formula & space group & case & method & remark & result & experiment \\
\hline
ScBiO₃(0 0 1) surface & P2₁/c & 3.8 Å thick film & r2SCAN meta-GGA & - & electron affinity 1.82 eV & - \\
SrNiGe3 & I4mm & - & TM & - & density of states within about 0.2 eV of the Fermi level 0.341 states/eV per atom & - \\
A15 Mo3Al & Pm-3n & In substituting for Al, 25% In & DFT (PBEsol) & - & density of states within about 0.4 eV of the Fermi level 0.462 states/eV per atom & - \\
rhombohedral Sb₂Te₃ & R-3m & - & HSE06+D3(BJ) & - & theoretical widest gap near the Fermi level 0.358 eV; theoretical gap between filled and empty levels 0.358 eV & band gap = 0.3 eV (rhombohedral) \\
ZrMn₆AlIn₄Sn & P-6m2 & - & r2SCAN meta-GGA & - & density of states within about 0.4 eV of the Fermi level 0.591 states/eV per atom; spin polarisation near the Fermi level -32.77 %; largest spin moment on one atom 3.718 μB; energy of mixing from ZrMn6AlSn5 and ZrMn6AlIn5 in the P-6m2 structure 14.20 meV/atom & - \\
Ba₂AuInO₄ & P4/mmm & neutral vacant gold site, supercell size: 32 atoms & r2SCAN+rVV10 & doubtful: the moment doesn't fit the electron count, so bands are partly filled on this k-mesh & net spin moment of the cell 0.778 μB; largest spin moment on one atom 0.161 μB & - \\
VRu3Si2 & P4/mmm & (110) surface, 8.2 Å film & rMS-RPBEl & doubtful & work function 4.55 eV & - \\
CoCu₄Al₅(1 0 0) surface & C2/m & 5.0 Å thick film & HSE06 hybrid DFT & - & work function 3.85 eV & - \\
BaGaSnH(11-20) surface & P3m1 & 9.0 Å thick film & DFT (PBEsol) & - & surface energy 0.74 J/m2 & - \\
half-Heusler TiNiSb & - & cobalt atom occupying a nickel lattice site, substitution level 1/8 & r2SCAN meta-GGA & - & density of states within about 0.4 eV of the Fermi level 1.100 states/eV per atom & - \\
Y2Sc4O9 & Cm & - & HSE06 hybrid DFT & - & lattice constant a 13.52 Å; lattice constant b 3.279 Å; lattice constant c 8.166 Å & - \\
TaTi₂O₆(0 0 1) surface & P4₂/mnm & 17.9 Å thick film & BLYP & - & theoretical band gap 0.16 eV & - \\
YScGe₂(0 1 0) surface & Pmc2₁ & 16.7 Å thick film & HSE12 & - & work function 3.56 eV & - \\
Mg₂BeCdS₄ & R3m & neutral vacant beryllium site (site 1 of 2), 64-atom simulation cell, with respect to the elemental phases & HSE06 hybrid DFT & - & defect formation energy 4.13 eV & - \\
TaNbC₂ & P-1 & - & r2SCAN meta-GGA & - & density of states within about 0.4 eV of the Fermi level 0.329 states/eV per atom & - \\
Sr₂IrAuIn₄(0 1 0) surface & Amm2 & 9.0 Å thick film & HSE06 hybrid DFT & - & theoretical band gap 0.00 eV & - \\
Ga₂SbAs & Cmmm & - & r2SCAN meta-GGA & doubtful: two programs disagree under PBEsol & volume 27.1 Å³/atom & - \\
CuIn₂AsTe₂ & I-4m2 & - & DFT (PBEsol) & - & lowest optical phonon at the zone centre (negative if imaginary) 40.19 cm⁻¹ & - \\
CsRb3KNaAs2 & P3m1 & - & MS1 & doubtful: it includes the strain energy of another functional's geometry & energy of mixing from Rb4KNaAs2 and Cs4KNaAs2 in the P-6m2 structure 2.797 meV/atom & - \\
Ir₃Ni(1 0 0) surface & I4/mmm & 9.4 Å thick film & optPBE-vdW & - & density of states within about 0.2 eV of the Fermi level 1.446 states/eV per atom & - \\
GeCu₂O₄ & Fddd & tantalum atom occupying a germanium lattice site, substitution level 1/4 & DFT (PBEsol) & not the ground state & density of states within about 0.4 eV of the Fermi level 0.281 states/eV per atom; spin polarisation near the Fermi level -49.36 %; net spin moment of the cell 6.923 μB; largest spin moment on one atom 0.541 μB & - \\
Zr₂GaC(11-20) surface & R-3m & 6.6 Å thick film & r2SCAN meta-GGA & - & surface energy 2.24 J/m2 & - \\
Ba₂Si & P31m & gallium atom occupying a silicon lattice site (3-fold site), substitution level 1/9 & MACE-MPA-0 (machine-learned potential) & - & substitution energy 0.31 eV & - \\
BaSr3Sn2O8 & Amm2 & - & SevenNet-0 (machine-learned potential) & - & highest zone-centre vibration of the computed cell 724.0 cm⁻¹ & - \\